Compound & Functional & Total energy change from the initial state [eV] \\
\hline
HfO2: polar orthorhombic HfO2 with 2 La and 2 H added, and 2 Hf and 1 O removed, in charge state −2, structure 23cb43 & PBEsol & -4.57 \\
Si: the Si(001) surface with 4 Cl and 2 Si added, structure 27499b & PBEsol & -0.81 \\